Simulation summary

Calculations on the crystalline Ta3NbC4/amorphous hafnium silicate interface, interfacial oxygen 7 nm⁻² with DFT-r2SCAN (remark: a learned potential made the glass) yield a metal work function after separation from the dielectric of 5.032 eV. Calculations on antiperovskite Ti3AlN(100) grown on cubic lead telluride (100) with r²SCAN+rVV10 (remark: this method failed a lab check: work of separation) yield a W_sep of 1.39 J/m². With r²SCAN+rVV10 with HSE06 band edges, we obtain for the monoclinic Mg3P2O8(011)/tetragonal barium titanate (210) heterojunction a VBO (Mg3P2O8 − BaTiO3) of -2.48 eV and a CBO (Mg3P2O8 − BaTiO3) of 1.48 eV. Calculations on hexagonal niobium nitride (10-10) grown on tetragonal Cs2HgO2(001) with r²SCAN+rVV10 (remark: this method failed a lab check: work of separation) yield a W_sep of 0.45 J/m². With r²SCAN with HSE06 band edges, we obtain for rhodium silicide on cadmium telluride (110) (remark: this method failed a lab check: a barrier's change between two contacts on one III–V crystal; this method failed a lab check: a barrier's change between two nitrides or other such compounds on Si or Ge) an n-type SBH of 0.15 eV and a p-type SBH of 1.09 eV. With r²SCAN+rVV10, we obtain for tetragonal Ga2AsP(112) [zincblende (110)] grown on cubic copper tantalum sulfide (110) a W_sep of 0.76 J/m², a shortest nearest-neighbor distance across the interface of 2.21 Å and an interface dipole of -1.46 eV. With r²SCAN+rVV10 with HSE06 band edges, we obtain for a tetragonal tungsten monoboride (001)/orthorhombic yttrium fluoride (010) Schottky contact (remark: this method failed a lab check: a barrier's change between two metals on one substrate) an n-type SBH of 3.65 eV and a p-type SBH of 6.67 eV. With r²SCAN+rVV10, we obtain for tetragonal pentamolybdenum trisilicide (110) grown on orthorhombic aluminum tantalate (010) a shortest nearest-neighbor distance across the interface of 1.93 Å and an interface dipole of 1.27 eV. Calculations on a cubic MgAu(100)/tetragonal RuIn3(100) Schottky contact with r²SCAN+rVV10 with HSE06 band edges (remark: this method failed a lab check: a barrier's change between two metals on one substrate) yield an n-type SBH of 0.21 eV and a p-type SBH of 0.35 eV. Calculations on cubic YIr2(100) grown on cubic zirconium nitride (100) with r²SCAN+rVV10 yield a W_sep of 2.74 J/m², a shortest nearest-neighbor distance across the interface of 2.11 Å and a work function of YIr2 minus that of ZrN of 2.73 eV. Calculations on hexagonal Zr5Ge3(0001) grown on trigonal SrMg2Sb2(0001) with r²SCAN+rVV10 (remark: this method failed a lab check: work of separation) yield a W_sep of 2.39 J/m². Calculations on orthorhombic titanium digermanide (010) grown on cubic LaZn(100) with r²SCAN+rVV10 yield a W_sep of 2.60 J/m², a shortest nearest-neighbor distance across the interface of 2.50 Å and a work function of TiGe2 minus that of LaZn of 0.63 eV. Calculations on the GaP/Si(001) heterojunction with F incorporated interstitially at the interface (0.84 x 10^14 cm^-2) with DFT-r2SCAN yield an E(impurity at interface) − E(impurity in bulk Si) of -0.44 eV and an E_seg (relative to bulk GaP) of -0.22 eV. With r²SCAN+rVV10, we obtain for cubic Co2MnGa(100) grown on cubic platinum diphosphide (100) a shortest nearest-neighbor distance across the interface of 2.11 Å and an interface dipole of -0.86 eV. With r²SCAN+rVV10 with HSE06 band edges, we obtain for the hexagonal gallium nitride (11-20)/scheelite-type SrZnF4(001) heterojunction a VBO (GaN − SrZnF4) of 3.49 eV and a CBO (GaN − SrZnF4) of -0.97 eV. Calculations on the junction between In0.3125Ga0.6875As and In0.125Al0.875As on a (001) GaP0.5Sb0.5 substrate with HSE06 + spin-orbit coupling yield a CBO (In0.125Al0.875As − In0.3125Ga0.6875As) of 0.610 eV, a VBO (In0.3125Ga0.6875As − In0.125Al0.875As) of 0.453 eV, a theoretical E_g(In0.3125Ga0.6875As) of 0.803 eV and a theoretical E_g(In0.125Al0.875As) of 1.866 eV.